DFT results

When ZrHf2 (space group No. 63) is calculated with r2SCAN meta-GGA, the mean net atomic charge of Hf from Bader analysis is -0.18 e and the mean net atomic charge of Zr from Bader analysis is 0.36 e.

When C16H16O4S (space group No. 2) is calculated with HSE06 hybrid DFT, the calculated smallest direct band-gap energy Eg,dir is 2.91 eV and the calculated energy gap including spin-orbit interaction is 2.85 eV.

We ran r2SCAN meta-GGA on NbLi2O2N (space group No. 15) and found that its first-neighbor distance r(Nb–N) is 1.95 Å, its first-neighbor distance r(Nb–O) is 1.99 Å and its first-neighbor distance r(Li–O) is 2.01 Å.

We ran r²SCAN+rVV10 on C4H12F6N2Si (space group No. 15) and found that its number of 2p electrons per carbon atom in filled states is 3.0, its occupied C 2p band center relative to the valence band maximum is -3.32 eV, its number of 2p electrons per fluorine atom in filled states is 5.7 and its occupied F 2p band center relative to the valence band maximum is -1.76 eV.

When ordered CaMg0.5Zn4.5 (space group No. 166) is calculated with r2SCAN meta-GGA (remark: metallic, and in good metals electrons carry most of the heat), the B/G ratio is 2.69, the speed of sound (longitudinal) is 4.20 km s⁻¹, the shear wave velocity is 2.10 km s⁻¹, the average speed of sound is 2.35 km s⁻¹, the T_Debye is 269 K and the minimum phonon thermal conductivity is 0.69 W m-1 K-1.

We ran r2SCAN meta-GGA on LuBa2O3Br (space group No. 129) and found that its modulus of the bromine nuclear quadrupole coupling e²Qq/h is 26.4 MHz and its Br NQR frequency ν_NQR (highest line) is 13.2 MHz.

When C12H15Cl2NO4 (space group No. 2) is calculated with r²SCAN+rVV10 shifted to the HSE06 gap, the static refractive index n(0) is 1.71, the electronic dielectric constant is 2.93, the 589 nm refractive index is 1.74, the long-wavelength birefringence is 0.246, the birefringence value (Δn) at λ = 589 nm is 0.274 and the reciprocal dispersive power is 31.

When Ra3Sb2S8 (space group No. 164) is calculated with HSE06 hybrid DFT, the calculated smallest direct band-gap energy Eg,dir is 2.47 eV, the calculated energy gap including spin-orbit interaction is 2.46 eV and the calculated SOC-corrected minimum direct gap is 2.48 eV.

We ran r²SCAN+rVV10 on CePbLiSe3 (space group No. 11) and found that its main component Vzz of the EFG tensor at Li is 0.048 ×10²¹ V/m², its η of the EFG at Li is 0.69, its modulus of the lithium nuclear quadrupole coupling e²Qq/h is 0.046 MHz, its Li NQR frequency ν_NQR (highest line) is 0.025 MHz, its main component Vzz of the EFG tensor at Pb is -11.6 ×10²¹ V/m² and its η of the EFG at Pb is 0.03.

We ran r2SCAN meta-GGA on Ba2Zn2Ga3 (space group C2/m) and found that its elastic constant C46 is 2.4 GPa.

When Ag2BaSe2 (space group No. 139) is calculated with r²SCAN+rVV10 shifted to the HSE06 gap, the ordinary index no at 589 nm (E ⊥ c) is 3.16 and the refractive index along the c axis at 589 nm is 3.63.

When ordered Sr0.5Ca0.5Sn2 (space group No. 216) is calculated with r2SCAN meta-GGA (remark: metallic, and in good metals electrons carry most of the heat), the B/G ratio is 1.77, the speed of sound (longitudinal) is 3.64 km s⁻¹, the shear wave velocity is 2.06 km s⁻¹, the average speed of sound is 2.30 km s⁻¹, the T_Debye is 221 K and the minimum phonon thermal conductivity is 0.45 W m-1 K-1.